RPBE gives a Ti adatom on Ta(110) (unreacted adsorbed state) (remark: the same calculation in r2SCAN+rVV10 missed its lab check) a binding energy against the free atom (positive if bound) of 4.43 eV. transition-state theory on RPBE//r2SCAN+rVV10 gives the etch step (*Si)2(*SiH)Si(OH) + H2O(g) → (*Si)(*SiH)Si(OH)2 + *SiH (H2O breaking the Si-Si back bond) on (2×1)-reconstructed Si(100) with OH/H-capped dimers (one of each per dimer), every OH on the same side of the row (periodic surface cell, 1.18 nm² in area) (remark: r2SCAN+rVV10 missed its lab check on barriers) a log10 of the rate of crossing the barrier in s⁻¹ (from the gas at 1 Torr, per free site, 25 °C) of -22.8, a log10 of the rate of crossing the barrier in s⁻¹ (from the gas at 1 Torr, per free site, 250 °C) of -12.2, a log10 of the rate of crossing the barrier in s⁻¹ (from the gas at 1 Torr, per free site, 600 °C) of -6.5, a log10 of the rate constant of crossing the barrier in s⁻¹ (from the adsorbed state, 25 °C) of -15.8 and a log10 of the rate constant of crossing the barrier in s⁻¹ (from the adsorbed state, 250 °C) of -3.7. DFT (PBEsol) gives a Cu-site vacancy in CuAl (C2/m) (β = 125°) (remark: the same calculation in r2SCAN missed its lab check on diffusion in compounds) an effective formation energy (stoichiometric crystal at 300 °C) of 0.38 eV. DFT (r2SCAN) predicts that an O-site vacancy in α-aluminium oxide (defect charge of +2) (remark: such values missed their lab check, which had only other elements) has an initial-state Al 2p binding-energy shift from the perfect crystal (mean over 2 atoms 2.2 Å from the defect's centre, the lower in value of 2 sorts there) of 0.98 eV and an initial-state Al 2p binding-energy shift from the perfect crystal (mean over 2 atoms 2.2 Å from the defect's centre, the higher in value of 2 sorts there) of 1.05 eV. r2SCAN+rVV10 gives the etch step CH3Cl(g) → CH3 (on 1 O) + Cl (on 1 Sn) (CH3Cl breaking its C-Cl bond) on bare rutile SnO2(110) (1.29 nm² cell) (remark: not checked against measurements; sensitive to the slab's thickness) an adsorption energy before reaction (negative if bound) of -1.01 eV and a reaction energy (from the separated reactants to the product) of -2.20 eV. LAK predicts that TiOsP (P-62m) (after r2SCAN structural relaxation) has a product ρλ of resistivity and mean free path (constant mean free path, along a) of 26.9 ×10⁻¹⁶ Ω m², a product ρλ of resistivity and mean free path (constant mean free path, along c) of 8.54 ×10⁻¹⁶ Ω m² and a product ρλ of resistivity and mean free path (constant mean free path, from the conductivity's mean over directions) of 15.7 ×10⁻¹⁶ Ω m². transition-state theory on PBEsol with r2SCAN+rVV10's prefactor predicts that a single Ir adatom at a B-type step on Ir(111) with 50% Ti in the edge row, at every other site (remark: the same calculation in r2SCAN+rVV10 missed its lab check on barriers; the adatom is metastable, as it's lower once it enters or rearranges the surface; the added element's arrangement is assumed; the prefactor is assumed, and may be tenfold off; only a scale, as the barrier is under 3 kT) has a rate per path of descending the step by exchange (25 °C) of 1.6e+11 s⁻¹, a rate per path of descending the step by exchange (100 °C) of 2.9e+11 s⁻¹, a rate per path of descending the step by exchange (250 °C) of 5.4e+11 s⁻¹ and a rate per path of descending the step by exchange (400 °C) of 7.6e+11 s⁻¹. RPBE//r2SCAN+rVV10 gives the reaction Cl(g) + H* → HCl(g) (abstraction by a radical) at a surface Ge atom on Ge(111):H (slab model with a 1.25 nm² lateral cell) (remark: not checked against measurements) an adsorption energy before reaction (negative if bound) of -1.43 eV, a reaction energy (from the separated reactants to the separated products) of -1.84 eV, a reaction energy (from the separated reactants to the adsorbed products, before desorption) of -1.86 eV and a desorption energy of the gaseous product of 0.02 eV. RPBE predicts that a single Ru adatom on Ru(0001) with a quarter monolayer of O (remark: the same calculation in r2SCAN+rVV10 missed its lab check on metal adatoms; the adatom is metastable, as it's lower once it enters or rearranges the surface; the added element's arrangement is assumed) has an adsorption energy from the free atom (negative if bound) of -4.148 eV. r2SCAN+rVV10 predicts that scandium and tantalum co-doped HfO2, antipolar orthorhombic phase (Pbca), at 12.5% and 12.5% of cation sites, respectively (zero pressure, one Hf24Sc4Ta4O64 SQS) (remark: not checked against measurements) has a shortest edge of the pseudocubic cell of 4.967 Å, a middle edge of the pseudocubic cell of 5.030 Å and a longest edge of the pseudocubic cell of 5.197 Å. HSE06 on r2SCAN geometries predicts that an O atom (bonded to 1 In and 3 Zn; 3.32 Å from the defect) at interstitial H (charge -1; as H on metal; nearest metals Zn at 1.6 Å, Zn at 1.9 Å, Zn at 2.1 Å, Zn at 2.3 Å and Zn at 3.0 Å) in amorphous InGaZnO_x (In/Ga/Zn molar ratio 2/1/3) (remark: such values missed their lab check; a learned potential made the glass; usually not the lowest form at this charge) has a quadrupole coupling C_Q of ¹⁷O of 3.66 MHz. LAK on r2SCAN geometries predicts that an O atom (bonded to 1 In and 2 Ga; 3.02 Å from the defect) at interstitial H (charge -1; as H on metal; nearest metals In at 1.8 Å, In at 1.9 Å, Zn at 2.6 Å, Ga at 2.8 Å and In at 3.4 Å) in amorphous InGaZnO4 of low density (5.24 g/cm³) (remark: such values missed their lab check; a learned potential made the glass; usually not the lowest form at this charge; includes a lasting rearrangement of the glass) has a quadrupole coupling C_Q of ¹⁷O of 4.29 MHz.